Q: What does r²SCAN give for RbFe2SeS2 (Cmcm)?
A: The density is 3.74 g/cm³, the energy above competing phases is 6 meV/atom and the cohesive energy is 3.97 eV/atom.

Task: estimate the r²SCAN result for MgMnBi2 (P-3m1).
Answer: density 7.96 g/cm³, cohesive energy 2.48 eV/atom and states at Fermi level 0.392 per eV per atom

Task: estimate the r2SCAN+rVV10 result for Rb2CuBeCl6 (Pc).
Answer: density 2.96 g/cm³, energy above competing phases 40 meV/atom and cohesive energy 3.45 eV/atom

Task: estimate the r²SCAN result for the potassium platinum chromium sulfide K$_2$PtCr$_9$S$_{16}$ (No. 2).
Answer: density 3.96 g/cm³ and cohesive energy 4.14 eV/atom

Task: estimate the r2SCAN+rVV10 result for the cesium silver bromide CsAgBr$_3$ (No. 139).
Answer: density 5.13 g/cm³, energy above competing phases -36 meV/atom, cohesive energy 2.78 eV/atom and states at Fermi level 0.22 per eV per atom

Q: What does r²SCAN give for hexagonal V$_2$N?
A: The density is 6.21 g/cm³, the energy above competing phases is -119 meV/atom, the cohesive energy is 5.80 eV/atom and the states at Fermi level is 0.51 per eV per atom.
In experiments on it, the density is 5.99 g/cm³ (hexagonal, theoretical density).

Q: What does r2SCAN+rVV10 give for rock-salt CrS?
A: The density is 4.39 g/cm³, the energy above competing phases is 2 meV/atom, the cohesive energy is 4.32 eV/atom and the states at Fermi level is 0.37 per eV per atom.
Experiment gives CrS (phase not stated) a density of 4.1 g/cm³ and a cohesive energy of 824 kJ/mol (heats of formation).

Task: estimate the r²SCAN result for Ca$_2$Ir$_2$In intermetallic (No. 15).
Answer: density 8.59 g/cm³, energy above competing phases 33 meV/atom, cohesive energy 4.69 eV/atom and states at Fermi level 0.58 per eV per atom

Q: What does PBE give for the cesium strontium iodide CsSrI$_3$ (No. 63)?
A: The density is 3.98 g/cm³, the energy above competing phases is -15 meV/atom and the cohesive energy is 2.94 eV/atom.
Experiment gives CsSrI3 (Cmcm) a density of 4.25 g/cm³ (single crystal, Eu-doped).

Task: estimate the r²SCAN result for KNaLa2O4 (I-4m2).
Answer: density 4.85 g/cm³, energy above competing phases 59 meV/atom and cohesive energy 5.46 eV/atom

Task: estimate the PBE result for LiGaGe (P63mc).
Answer: density 4.66 g/cm³, energy above competing phases 9 meV/atom, cohesive energy 2.93 eV/atom and states at Fermi level 0.08 per eV per atom
In the lab, it shows a density of 4.84 g/cm³ (hexagonal, from lattice constants).

Task: estimate the r²SCAN result for wakefieldite (YVO$_4$).
Answer: density 4.24 g/cm³, energy above competing phases -205 meV/atom and cohesive energy 6.65 eV/atom
Experiment gives it a density of 4.23 g/cm³ (single crystal, 300 K).